DFT results

When the etch step (*O)3SiCl + HCl(g) + H2O(g) → (*O)2SiCl2 + *OH + H2O(g) (HCl breaking the Si-O back bond, with H2O as the proton's relay) on amorphous SiO2 with 4.1 OH per nm² (at the Si that starts bonded to O at 1.60, O at 1.62, O at 1.64 and Cl at 2.04 Å, whose 1.64 Å bond breaks, 1.45 nm² cell) is calculated with r2SCAN+rVV10 (remark: one patch of a glass that a learned potential made; one site of one small amorphous model; the reference surface relaxed to a lower form; the surface is metastable, as it has a lower form), the product Si-Cl bond length (new bond) is 2.02 Å and the product O-H bond length (new bond) is 0.96 Å.
When a complex of a C substitutional on O and a vacant O site in c-In₂O₃ (charge +1, spin 1/2, about C1 symmetry, nucleus: In with 4 O at 2.06 to 2.30 Å and 1 C at 2.12 Å, 2.12 Å from the atom with the most spin) is calculated with PBEsol on HSE06 geometries (remark: this charge is never the stable one), the CQ(¹¹⁵In) is -308 MHz and the atomic spin population (Voronoi partitioning) is -0.003 electrons.
We ran r2SCAN meta-GGA on an H atom (neighbours Ga at 1.53 Å (which has 3 O); nearest O at 2.70 and 2.75 Å; H at 2.08 Å) at an O vacancy holding two H (charge 0; as two H on metals; the missing O was bonded to 3 In and 1 Ga; nearest metals Ga at 1.9 Å, In at 2.3 Å, In at 2.6 Å, In at 2.6 Å and Ga at 3.3 Å) in In-Ga-Zn oxide (amorphous, 2:1:2 metal atomic ratio) (remark: such values missed their lab check, which had only other elements; a learned potential made the glass) and found that its nuclear quadrupole coupling constant C_Q of ²H is 0.087 MHz and its ηQ is 0.03.
We ran LDA on PBEsol geometries on anti-site disordering in AlNi (space group #221) (chemical long-range order 0.00 on a scale from 0 for random to 1 for ordered) (remark: the lattice partly rebuilt itself on relaxing; a cell changed shape, which a film might not allow) and found that its electronic density of states at the Fermi energy, N(EF) is 0.45 states/(eV atom) and its excess energy per atom over the defect-free crystal is 0.260 eV atom⁻¹.
We ran rev-vdW-DF2 on an ordered monolayer of the thiol C2H6S (R-SH → RS* + ½ H2, R = ethyl) on pristine Ni(111) (5.5 molecules per square nanometre, with 2 in the computational cell) (remark: not checked against measurements) and found that its per-molecule reaction energy ΔEr (from the uncoated surface and gaseous reactant, ΔEr < 0 favorable) is -1.75 eV, its areal reaction energy ΔE/A (uncoated surface and gas as reference, ΔE < 0 favorable) is -9.6 eV/nm² and its work function of the unfunctionalized surface is 5.37 eV.
When the gas-phase ion-pair formation e⁻ + VCl3(SMe) → VCl2(SMe)⁺ (rearranged) + Cl⁻ + e⁻ is calculated with PBE0-D3(BJ)//ωB97X-D3(BJ) (remark: not checked against measurements), the 0 K thermochemical threshold energy is 8.30 eV.
When the decomposition of surface-bound MoF₆ to surface-bound MoF₅ and F on Mo(110) already carrying 10.7 F adatoms per nm² (surface cell area 1.12 nm²) is calculated with rev-vdW-DF2 (remark: this method missed its lab check on clean surfaces' barriers; the layer rearranges into a higher form than its reference, and a lower one may exist; the layer has a lower arrangement that the search missed; DFT didn't follow the whole path), the intrinsic activation energy of the surface step, from the adsorbed reactant is 0.29 eV.
We ran r2SCAN+rVV10//rev-vdW-DF2 on the surface step SiClOC(CH₃)(CHC(CH₃)(O))* → SiOC(CH₃)(CHC(CH₃)(O))* + Cl* on the Ni/Si-terminated NiSi(111) surface (remark: the same calculation in rev-vdW-DF2 missed its lab check) and found that its intrinsic activation energy of the surface step, from the adsorbed reactant is 0.70 eV.
When a N substitutional on O in α-Al₂O₃ (space group #167) (charge 0, spin 1/2, about C2 symmetry, nucleus: N with 4 Al at 1.89 to 2.02 Å, part of the defect and with the most spin) is calculated with DD-PBE0 on HSE06 geometries, the ¹⁴N Fermi contact hyperfine constant is 20.1 MHz, the axial part b of the ¹⁴N hyperfine interaction (A∥ = a_iso + 2b) is 38.7 MHz, the ¹⁴N NQCC is 6.28 MHz and the atomic spin population (Voronoi partitioning) is 0.830 electrons.
When the TS1 structure for attack of HBr on InCl₂(H₂O)-NH₂ (a molecular model of InN) leading to In–N cleavage in water (3 further explicit waters, etchant at 1 mol/L, its parts already together, a path on which the metal first binds the new group; at this point: In-Br forms) is calculated with ωB97M-V/SMD//B3LYP-D4 (remark: the vibrations don't confirm a saddle), the WBI(In–N_leaving) is 0.38, the IAO charge on the central In atom is 1.30 e, the IAO charge q(N) of the leaving atom is -0.81 e and the Wiberg index for the partially formed In-Br bond is 0.11.
When a Fe substitutional on Si in Si₂N₂O (space group #36) (charge 0, spin 2, about C1 symmetry, nucleus: Fe with 1 O at 1.77 Å and 3 N at 1.81 to 1.88 Å, part of the defect and with the most spin) is calculated with r2SCAN on HSE06 geometries, the atomic spin population (Voronoi partitioning) is 3.333 electrons.
We ran DD-RSH-CAM on Se on O's site in monoclinic HfO2 (space group P21/c) (on the 4e site with 3 Hf + 1 O neighbours at a mean 2.19 Å) and found that its (4+/2+) level relative to the valence band maximum is 2.32 eV, its (4+/2+) level's depth below the conduction band minimum is 4.47 eV, its (2+/0) level relative to the valence band maximum is 2.96 eV, its (2+/0) level's depth below the conduction band minimum is 3.82 eV, its (0/2-) level relative to the valence band maximum is 6.36 eV and its (0/2-) level's depth below the conduction band minimum is 0.43 eV.